DFT results

| Formula | Case | Functional | Remark | Result |
|---|---|---|---|---|
| underdense amorphous InGaZnO4 of density 5.24 g/cm³ | O atom (bonded to 1 In and 2 Ga at 1.83 to 2.11 Å), pristine, quenched model 7 | r2SCAN | such values missed their lab check; a learned potential made the glass | C_Q(¹⁷O) 4.77 MHz; η (EFG) 0.25 |
| non-crystalline Ga-Zn oxide of metal composition Ga:Zn = 5:1 | O atom (neighbours Ga at 1.82 Å (which has 4 O), Ga at 1.84 Å (5 O), Ga at 1.90 Å (4 O); 2.58 Å from the defect) at interstitial H (charge -1; as H on metal; nearest metals Ga at 1.6 Å, Ga at 2.5 Å, Ga at 2.8 Å, Ga at 3.0 Å and Ga at 3.3 Å) | r2SCAN | such values missed their lab check; a learned potential made the glass; usually not the lowest form at this charge | C_Q(¹⁷O) 5.53 MHz; η (EFG) 0.34 |
| amorphous In-Ga-Zn-O (In:Ga:Zn = 3:1:2) | O atom (bonded to 2 In and 1 Ga at 1.91 to 2.10 Å), pristine, quenched model 4 | r2SCAN | such values missed their lab check; a learned potential made the glass | C_Q(¹⁷O) 5.08 MHz; η (EFG) 0.10 |
| amorphous In-Ga-Zn-O (In:Ga:Zn = 10:1:1) | O atom (bonded to 2 In and 1 Ga; 2.96 Å from the defect) at interstitial H (charge +1; as a hydroxyl; nearest metals Zn at 2.2 Å, In at 2.5 Å, In at 2.6 Å, In at 2.7 Å and In at 2.9 Å) | LAK on r2SCAN geometries | such values missed their lab check; a learned potential made the glass | C_Q(¹⁷O) 3.74 MHz |
| amorphous In-Ga-Zn-O (In:Ga:Zn = 1:1:4) | O atom (bonded to 1 Ga and 3 Zn; 3.17 Å from the defect) at interstitial H (charge -1; as H on metal; nearest metals Zn at 1.7 Å, In at 2.0 Å, Zn at 2.4 Å, Zn at 3.1 Å and Ga at 3.3 Å) | HSE06 on r2SCAN geometries | such values missed their lab check; a learned potential made the glass; usually not the lowest form at this charge | C_Q(¹⁷O) 2.44 MHz |
| amorphous In-Ga-Zn-O (In:Ga:Zn = 1:4:1) | O atom (bonded to 3 Ga; 2.75 Å from the defect) at an O vacancy (charge +2; the missing O was bonded to 1 In and 2 Ga; nearest metals Ga at 2.1 Å, Ga at 2.3 Å, Ga at 2.5 Å, In at 2.9 Å and Ga at 2.9 Å) | HSE06 on r2SCAN geometries | such values missed their lab check; a learned potential made the glass | C_Q(¹⁷O) 5.85 MHz |
| amorphous Ga2O3 (a-Ga2O3) | O atom (bonded to 3 Ga; 3.05 Å from the defect) at an O vacancy holding two H (charge +2; as one H on metal and a hydroxyl; the missing O was bonded to 3 Ga; nearest metals Ga at 1.8 Å, Ga at 1.8 Å, Ga at 2.6 Å, Ga at 3.1 Å and Ga at 3.5 Å) | LAK on r2SCAN geometries | such values missed their lab check; a learned potential made the glass | C_Q(¹⁷O) 4.11 MHz |